Computed values

At the r²SCAN level, In4S5 (C2/m, No. 12) shows a heat of formation of -0.70 eV/atom.
At the r²SCAN+rVV10 level, CuMg8Cd16Zn7Se32 (C2, No. 5) shows a shear modulus G of 16 GPa and a Young's modulus of 45 GPa.
At the mBJ level, BiScO4 (P2/c, No. 13) shows a calculated mBJ band gap indirectness (E_dir − Eg) of 0.03 eV.
According to PBEsol, Nb7Ni6 (R-3m) has a theoretical density of 9.12 g/cm^3, a decomposition energy (negative if stable) of -12 meV/atom and a N(EF) of 1.05 per eV per atom.
At the r²SCANh level, Ca7MgTi8Te8O48 (P312, No. 149) shows a cell volume per atom of 12.5 A^3/atom.
At the r²SCAN level, a Hf2TiN2(01-12) slab (R-3m, No. 166) shows a workfunction of 3.72 eV.
At the r²SCAN level, Cd3V2O8 (Cmce, No. 64) shows a compression modulus of 103 GPa.
At the r²SCAN level, the point defect V_Cu (q = 0) in Cu2Au5In (I4/mmm, No. 139) (in the copper-rich limit) shows an energy of formation of 0.13 eV.
According to r²SCAN, a Ta4BS5(100) slab (C2/m, No. 12) has a workfunction of 4.36 eV.
According to r²SCAN+D4, a NbSeS(100) slab (Pnma, No. 62) has a workfunction of 5.78 eV.
According to r²SCAN, La4ON3 (Cmmm, No. 65) has a heat of formation of -1.97 eV/atom.
At the r²SCAN level, a Heusler Co2FeGa(210) slab shows a workfunction of 4.28 eV.
According to r²SCAN, the (111) surface of Sc5Co2Ir (I4/mcm) has a workfunction of 3.13 eV.
At the HSEsol level, Mg16OTe8S7 (I-4, No. 82) shows a calculated SOC-corrected band gap of 2.63 eV, a theoretical density of 3.29 g/cm^3 and a decomposition energy (negative if stable) of 91 meV/atom.
According to HSE06 with spin-orbit coupling, stannite Cu2ZnSiTe4 (I-42m) has a difference between the direct and fundamental band gaps (HSE06+SOC) of 0.11 eV and a HSE06 band gap reduction due to spin-orbit coupling of 0.23 eV.
At the r²SCAN level, Y4Te2Se (R-3m, No. 166) shows a cell volume per atom of 29.0 A^3/atom.
At the r²SCAN level, ScZr2Sn (Cmcm, No. 63) shows a cell volume per atom of 22.4 A^3/atom.
According to HSE06, CuHgSeCl (Pbam, No. 55) has a calculated min. direct gap of 1.57 eV and a calculated SOC-corrected band gap of 1.58 eV.
According to HSE06, In2TeS2 (Cc, No. 9) has a calculated min. direct gap of 1.94 eV and a calculated SOC-corrected band gap of 1.84 eV.
According to r²SCAN, a Ga3SiCN3(11-20) slab (P3m1, No. 156) has an E_surf of 2.13 J/m2.
At the r²SCAN+rVV10 level, a BiGa7P8Se32(001) slab (I222, No. 23) shows an E_surf of 0.17 J/m2.
At the r²SCAN level, a Li7In2(10-11) slab (P-3m1, No. 164) shows an E_surf of 0.62 J/m2.
At the r²SCAN level, interstitial N in Zr3NbC4 (R-3m) shows a change in total magnetization of the cell upon insertion of one N atom of 0.00 Bohr magnetons.
According to r²SCAN+U+rVV10, a Sc7V9O24(11-3) slab (P1, No. 1) has an E_surf of 1.34 J/m2.